First-principles data

Hf8C3N4 (C2/m), substitutional Sn impurity at the Hf site (Sn_Hf) (next to 1 C and 4 N), 1 in 16; r²SCAN+D3(BJ); density of states within about 0.4 eV of the Fermi level: 0.259 states/eV per atom
FeCo3Ge (Cmcm); DFT-LDA; density of states within about 0.2 eV of the Fermi level: 0.888 states/eV per atom; spin polarisation near the Fermi level: -45.56 %; largest spin moment on one atom: 2.668 μB
MnCr2GeSe6 (R3), neutral Cr interstitial (Cr_i), 30-atom cell, from the pure elements; r²SCAN+rVV10 (remark: doubtful: it includes the strain energy of another functional's geometry); formation energy: -1.41 eV
Ba2Ga3Al4Ge (P-4m2), substitutional Cu impurity at the Ge site (Cu_Ge), 1 in 4; r²SCAN+rVV10; substitution energy: 0.42 eV
Ta3Mo (Imma); BEEF-vdW; density of states within about 0.2 eV of the Fermi level: 1.033 states/eV per atom
full-Heusler MnCo2Sn, substitutional Bi impurity at the Sn site (Bi_Sn), 1 in 8; DFT (PBEsol); density of states within about 0.4 eV of the Fermi level: 0.427 states/eV per atom; spin polarisation near the Fermi level: 46.50 %; largest spin moment on one atom: 3.205 μB
ZrCoNi6 (P4/mmm); DFT (PBEsol); volume: 11.5 Å³ per atom
LaSeO3F (P21/m); HISS; computed band gap: 6.51 eV
ordered HfS1.5Te0.5, neutral vacant S site (Va_S) (site 1 of 3) in a sheet, 36-atom cell; BEEF-vdW; computed widest gap near the Fermi level: 0.335 eV; computed gap between filled and empty levels: 0.000 eV
Ba2ZrTiN4 (P4mm), neutral N vacancy (next to 1 Ti), 32-atom cell; DFT (PBEsol) (remark: doubtful); net spin moment of the cell: 0.443 μB; largest spin moment on one atom: 0.070 μB
Mn2VS4(001) (C2/m), 15.6 Å film; PET-OMat-S (machine-learned potential); surface energy: 1.12 J/m²
CaRu2O6 (P-31m); DFT-LDA (remark: doubtful: it includes the strain energy of another functional's geometry); formation energy: -1.86 eV per atom
In5As2Sb3 (Cm); DFT (PBEsol); computed band gap: 0.00 eV [expt.: InAs0.4Sb0.6 (alloy, F-43m): optical gap = 0.1 eV (298 K, approximate composition of gap minimum; may be raised by Moss-Burstein shift, optical absorption)]
Ti2Co2Cu (P4/mbm); DFT (PBEsol); bulk modulus: 177 GPa
HgZn3S3Se(11-20) (R3m), 3.9 Å film; HSE06 hybrid DFT; computed smallest direct gap: 3.156 eV
Rb2RuCl4Br2 (I4/mmm); MACE-MPA-0 (machine-learned potential) (remark: without LO-TO splitting); highest zone-center phonon frequency: 287 cm⁻¹